Calculated properties

Crystal; Space group; Case; Theory; Remark; Result; experiment
SnS2; Pbcn; -; vdW-DF; -; ΔHf -0.33 eV atom⁻¹; SnS2 (P-3m1): formation enthalpy -153.5 kJ/mol (298 K)
Ta2Nb2CN; P3m1; -; optB86b-vdW; -; cell volume per atom 13.7 Å³ per atom; -
Pb4CdSe2Te3; R3m; -; rev-vdW-DF2; -; hole effective mass (harmonic mean over directions) 0.245 m0; -
MoCd4; Im-3m, No. 229; lattice parameters set to MoIn4 values; HISS; -; theoretical band gap 0.00 eV; -
Ni2Co3Pd; P-6m2, No. 187; -1.5% (11-20) biaxial strain; r²SCAN+rVV10; -; "N(E) within ~0.2 eV of EF 0.898 states/eV per atom; spin polarisation of the electronic states near the Fermi level -69.08 %; max. atomic spin moment ms 2.027 μ_B; strain-induced change in total energy 5.148 meV atom⁻¹; mean in-plane stress σ∥ (positive = tensile) -4.888 GPa"; -
BaAgZn2; Fm-3m, No. 225; lattice parameters set to BaMgZn2 values; MN15-L; -; theoretical band gap 0.00 eV; -
B5P3Sb2; R3m; +3% biaxial strain in the (0001) plane; mBJ; -; theoretical minimum vertical band gap 1.236 eV; -
Hf2WCu; P4/mmm, No. 123; -; DFT-PBEsol; -; ΔHf -0.05 eV atom⁻¹; -
ordered Sc0.5Ga0.25Al0.25N; P4/mmm, No. 123; -; PET-OMat-S+D3(BJ) (machine-learned potential); -; ΔHf -1.34 eV atom⁻¹; -
Ag2ZnTiS2Te2; Fmm2, No. 42; -; PET-OMAD-S (machine-learned potential); -; cell volume per atom 25.0 Å³ per atom; -
InGaSSe2; Cc; -1.5% biaxial strain in the (010) plane; DFT-PBEsol; -; cell volume per atom 24.9 Å³ per atom; -
Al2NiSi; P63/mmc, No. 194; -; HISS; -; N(E) within ~0.2 eV of EF 0.434 states/eV per atom; -
argutite (germanium dioxide); -; uniaxial strain ε = -2% along [110]; DFT-PBEsol; -; "strain-induced change in total energy 5.348 meV atom⁻¹; applied uniaxial stress (σ > 0 for tension) -9.009 GPa"; -
Ni3InSn2; P6/mmm, No. 191; -; vdW-DF-cx; -; "C33 242.1 GPa; C44 52.82 GPa; Voigt-Reuss-Hill Poisson ratio ν_VRH 0.298; polycrystalline longitudinal sound velocity 4.749 km/s; vt (polycrystal) 2.548 km/s; Debye temperature derived from elastic moduli 327.6 K"; -
ordered Cs0.5Na0.5LiSe; P4mm, No. 99; -; DFT-r2SCAN; -; ΔHf -1.35 eV atom⁻¹; -
NbRu5Si4; P4/mmm, No. 123; -; DFT-PBEsol; -; min. optical phonon freq. at Γ (imag. as negative) 37.55 cm^-1; -
Al4Sb3Se; Pmm2, No. 25; -; DFT-HSE06; without LO-TO splitting; highest-frequency Γ mode without LO–TO splitting 340 cm^-1; -
Pt3Cu2; R-3m, No. 166; under an applied pressure of 8 GPa; MACE-MPA-0 (machine-learned potential); -; min. optical phonon freq. at Γ (imag. as negative) 50.37 cm^-1; -
K2CuIrH6; P-3m1, No. 164; -0.5% (0001) biaxial strain; MACE-MPA-0+D3(BJ) (machine-learned potential); -; cell volume per atom 13.1 Å³ per atom; -
SnCdS2; Pmmm, No. 47; -; r²SCAN+rVV10; -; cell volume per atom 21.9 Å³ per atom; -
SrAg5; F-43m, No. 216; lattice parameters set to CaAg5 values; PET-OMat-S (machine-learned potential); -; min. optical phonon freq. at Γ (imag. as negative) 54.81 cm^-1; -
LiVO2; P63/mmc, No. 194; lattice parameters set to LiNbO2 values; DFT-PBEsol; without LO-TO splitting; highest-frequency Γ mode without LO–TO splitting 666 cm^-1; -
YNi3Zn2; P6/mmm, No. 191; lattice parameters set to YNi3Cu2 values; DFT-PBEsol; -; magnetic moment per atom 0.00 Bohr magnetons per atom; -
Ta2GaC MAX phase; P63/mmc; +2.4% biaxial strain in the (0001) plane, other dimensions held; DFT-HSE06; -; theoretical band gap 0.00 eV; -
ordered Ge0.5Si0.5HfSb; P-4m2, No. 115; -; DFT-r2SCAN; -; "phonon-limited in-plane resistivity ρab at 300 K 16.41 micro-ohm cm; e-ph resistivity at 300 K (I ∥ c) 56.52 micro-ohm cm; electron-phonon interaction constant lambda 0.366; average distance an electron travels between collisions at 300 K 9.134 nm"; -
ordered ZnS0.8Te0.2; I-4m2, No. 119; -; TM; doubtful: the cell isn't fully relaxed; hole effective mass (harmonic mean over directions) 0.478 m0; -
zinc-blende cadmium selenide; -; (111) plane strained biaxially by +3%, remaining dimensions unchanged; PBE0; -; theoretical band gap 1.66 eV; unstrained CdSe (zincblende, F-43m): band gap 1.7 eV (300 K)
AgSiAs; R3m, No. 160; -; DFT-r2SCAN; -; "crystallographic density Dx 5.073 g/cm³; mean nearest-neighbour (NN) spacing 2.385 angstrom; unit cell dimension a 3.628 angstrom; c-axis lattice parameter 18.17 angstrom; mean As-site bond distance (CN = 4) 2.413 angstrom"; -
MgBePN3; Cm; -; HSE06+BSE; -; n at 589 nm including e–h interaction 2.148; -
AgGaP2Se5S; P1, No. 1; -; PET-OMat-S+D3(BJ) (machine-learned potential); -; cell volume per atom 22.8 Å³ per atom; -
Ni2AuCd; P4/mmm, No. 123; +1% [100] uniaxial strain, lateral dimensions fixed; r²SCAN+SOC; -; "N(E) within ~0.2 eV of EF 0.940 states/eV per atom; Fermi-surface average of vF 2.836 10⁵ m/s; strain-induced change in total energy 0.937 meV atom⁻¹; applied uniaxial stress (σ > 0 for tension) 2.140 GPa"; -
Mg2LaZn2; I4/mmm; -1% biaxial strain in the (110) plane; HISS+SOC; -; "N(E) within ~0.2 eV of EF 0.605 states/eV per atom; strain-induced change in total energy 1.677 meV atom⁻¹; mean in-plane stress σ∥ (positive = tensile) -1.177 GPa"; -